Computed values

atomic N adsorbed on chlorinated monoclinic HfO2(-111), with 2.3 terminal Cl and 6.9 bridging Cl per nm², coverage 0.76 per nm²
functional: r²SCAN+rVV10
remark: at best metastable, as a reacted form is lower in r2SCAN+rVV10
net Bader charge on the adsorbate: -0.62 e
vacuum level shift on adsorption: -0.07 eV
magnitude of the adsorbate's Hirshfeld spin moment: 0.70 μB

gaseous SiH2(NsBu2)⁺, singlet, cation of: (di-sec-butylamido)dihydridosilicon
functional: ωB97X-D3(BJ)
Hirshfeld charge on the Si atom: 0.61 e
Hirshfeld charge on each lone H on the central Si: -0.01 e
Hirshfeld charge on the di-sec-butylamido ligand: 0.39 e

CH2NH adsorbed on the ScSi (010) face terminated by scandium and silicon (c axis shortest, b axis longest)
functional: RPBE//rev-vdW-DF2
remark: the same calculation in rev-vdW-DF2 missed its lab check on binding energies
harmonic free energy of adsorption at 10 Pa (200 °C): 0.05 eV
harmonic free energy of adsorption at 10 Pa (300 °C): 0.30 eV
harmonic free energy of adsorption at 10 Pa (400 °C): 0.55 eV

the reaction Pt(MeCp)(CH3)3* → Pt(MeCp)(CH2)(CH3)2* + H* on Si-terminated PtSi(011) (axes b < a < c)
functional: optB88-vdW//rev-vdW-DF2
remark: this method puts whole depositions too far uphill
reaction energy (each species adsorbed separately): -1.80 eV

HCN adsorbed on Ru(0001) precovered with 9.8 CH per nm², 1.02 nm² cell
functional: rev-vdW-DF2
remark: this method missed its lab check on clean surfaces
adsorption energy (negative if bound): -1.41 eV
change in adsorption energy from the clean surface (positive if weaker): 0.64 eV

hydroxylated α-cristobalite SiO2(101) (single silanols, 4.9 OH/nm²), band of the umbrella of CH3 bonded to N (4 modes per cell) at the reacting site after the step O-H* + SiMe2(NMe2)2 → O-SiMe(NMe2)2* + CH4, 1.6 nm² cell
functional: rev-vdW-DF2
remark: not checked against measurements; the product may have lower forms
infrared intensity (per cell, field normal to the surface): 3.1 km/mol

amorphous Ga-Zn-O with Ga:Zn = 1:1, Zn atom (bonded to 4 O; 2.49 Å from the defect) at interstitial H (charge -1; as a hydroxyl; nearest metals Zn at 2.5 Å, Ga at 2.6 Å, Zn at 2.6 Å, Zn at 2.6 Å and Zn at 2.6 Å)
functional: r²SCAN
remark: not checked against measurements; a learned potential made the glass; it may ionize in a larger cell; metals trap two of the electrons, and in HSE06 such forms are almost never as stable as charge +1; includes a lasting rearrangement of the glass; without the cell's charged background, about 0.2 eV higher per unit of positive charge; with the core hole its sign may differ
initial-state Zn 1s binding-energy shift (relative to its element's mean in the defect-free film): 0.07 eV
initial-state Zn 1s binding-energy shift (relative to the same atom without the defect): -0.02 eV

amorphous Si3N4 with 4.3 NH2 and 4.3 NH per nm², reaction RuO4 → RuO4* (in which the surface's Si-N bond parts) at a full inhibitor layer of hexafluoroacetylacetone (enol) (bound by Hhfac + NH2* → C5HO2F6* + NH3; 1.7 per nm²), less one molecule per cell,, 1.16 nm² cell, gas at 10 Pa
functional: transition-state theory on rev-vdW-DF2//r²SCAN+rVV10
remark: not checked against measurements; a structure isn't fully relaxed; from a constrained structure, not a true saddle; its edge-sharing tetrahedra may be unusually reactive; one patch of a glass that a learned potential made; the slab has a lower form; with estimated vibrations
log10 of the rate constant of the reaction from the adsorbed state in s⁻¹ (250 °C): -20.0

Pca2₁ Hf0.5Zr0.5O2 with 6.25% La on cation sites, compensated by vacancies on 1.56% of O sites, (111) film at +2% biaxial strain, one quasi-random Hf15Zr15La2O63 cell, uniform polarization reversal with oxygen crossing the cation planes, through Pbcm
functional: r²SCAN
remark: not checked against measurements
switching barrier: 156.0 meV per formula unit
energy of the reversed state relative to the start, with the dopants left in place: 0.0 meV per formula unit
spontaneous polarization (half the charge switched along c): 70.9 μC/cm²

otherwise H-terminated Si(001)-(2×1), reaction SiHCl3(g) → SiCl3* + H* (dissociative adsorption) at neighbouring atoms of two dimers in one row (bare Si and bare Si), 2.36 nm² cell
functional: RPBE//r²SCAN+rVV10
remark: not checked against measurements
adsorption energy before reaction (negative if bound): 0.19 eV
reaction energy (from the separated reactants to the product): -1.86 eV

Cu on Mo(110) in pseudomorphic registry
functional: r²SCAN+rVV10
remark: this method missed its lab check on wetting
energy per atom to add monolayer 1 from the unstrained bulk metal (negative if it wets): -0.17 eV
energy per atom to add monolayer 2 from the unstrained bulk metal: 0.13 eV
energy per atom to add monolayer 3 from the unstrained bulk metal: 0.20 eV
change in surface energy from the first monolayer, against the bulk metal: -0.39 J/m²
binding energy per atom of the first monolayer against free atoms (positive if bound): 4.31 eV
energy per atom to bury the first monolayer under the substrate's top layer: 1.12 eV

reaction Ti(CH3)2Cp2* → Ti(cyclo[CCHCHCHCH])(CH3)2(Cp)* + H* on Si-terminated C54-TiSi2(111) precovered with 17.6 Ti per nm², 1.82 nm² cell
functional: r²SCAN+rVV10//rev-vdW-DF2
remark: the same calculation in rev-vdW-DF2 missed its lab check on clean surfaces' barriers; may include the slab's own magnetism; the program warned about an electronic state; the barrier may be too low, as DFT didn't follow the whole path; the clean surface was searched harder than the layer; it binds differently on the clean surface
energy of the transition state less that on the clean surface, both relative to the gas: -3.40 eV